With DFT (r2SCAN), we obtain for a mercury-on-aluminum substitution in tetragonal Mg-Zn-Ga-Al compound MgZnGaAl2 in I4mm (1 in 10) a density of states within about 0.4 eV of the Fermi energy of 0.221 states/eV per atom. Calculations on an aluminum-on-iron substitution (16-fold site) in cubic Hf-Fe compound HfFe5 in F-43m (1 in 20) with DFT (r2SCAN) yield a length of lattice vector a of 6.841 angstrom, an average nearest-neighbor distance at the 16-coordinate dopant site of 2.870 angstrom and a volume change per atom of 0.086 %. With hybrid DFT (HSE06), we obtain for the (110) surface of Ti4AgZn in P4/mmm (6.2 Å film) a work function φ of 4.30 eV. With DFT-PBEsol, we obtain for a hydrogen-on-oxygen substitution (4-fold site) in hexagonal La2O3 in P-3m1 (1 in 27) a substitutional energy of 5.51 eV. Calculations on orthorhombic U-Pb compound UPb2 in Cmmm with hybrid DFT (HSE06) (remark: doubtful: it includes the strain energy of another functional's geometry) yield a ΔEf of -0.28 eV per atom. Calculations on a neutral Al-on-As antisite (site 1 of 8) in GaAl3As4 in Cm (32-atom cell, from the pure elements) with DFT-PBEsol (remark: doubtful) yield an energy of formation of 3.34 eV. Calculations on a (11-20)-oriented surface of rhombohedral Sc2AsSe in R-3m (7.6 Å film) with HISS yield a work function φ of 3.35 eV. Calculations on an antimony-on-lead substitution (next to 1 S and 5 Te) in triclinic Pb6STe5 in P-1 (1 in 12) with r²SCAN+SOC yield a calculated largest energy gap near the Fermi level of 0.355 eV and a calculated E_LUMO − E_HOMO of 0.000 eV. With r²SCAN+D3(BJ), we obtain for orthorhombic HfPdSi (hafnium palladium silicide) in Pnma a calculated E_LUMO − E_HOMO of 0.000 eV. With DFT (r2SCAN), we obtain for a neutral Cu-on-Al antisite (next to 11 Al, 2 Cu and 2 Pt) in IrPt2CuAl8 in C222 (36-atom cell) an avg. 1NN radial relaxation around the defect (+ outward, − inward) of 0.018 angstrom and a maximum displacement of a host atom from its unrelaxed position of 0.280 angstrom. With hybrid DFT (HSE06), we obtain for monoclinic La6NO5 in C2/m (remark: doubtful: it includes the strain energy of another functional's geometry) a ΔEf of -2.66 eV per atom. Calculations on a calcium-on-strontium substitution in rhombohedral Sr-Mg-Pd-Zn compound SrMgPdZn in R3m (1 in 13) with PET-OMAD-S (machine-learned potential) yield a substitutional energy of 0.05 eV. Calculations on a (100)-oriented surface of orthorhombic Sc4CP2 in Pbam (12.9 Å film) with hybrid DFT (HSE06) (remark: doubtful: it includes the strain energy of another functional's geometry) yield an E_surf of 1.69 J/m². Calculations on a zirconium-on-tantalum substitution in Ta2GaC MAX phase in P63/mmc (1 in 16) with hybrid DFT (HSE06) yield a density of states within about 0.4 eV of the Fermi energy of 0.286 states/eV per atom. With r²SCAN+D3(BJ), we obtain for a (11-20)-oriented surface of rhombohedral Ru-Cu-Zn compound RuCuZn2 in R-3m (13.4 Å film) a work function φ of 4.17 eV. With DFT (r2SCAN), we obtain for a neutral hydrogen interstitial defect in trigonal TaNbMo5P7 (tantalum niobium molybdenum phosphide) in P3m1 (42-atom cell) a maximum displacement of a host atom from its unrelaxed position of 0.037 angstrom.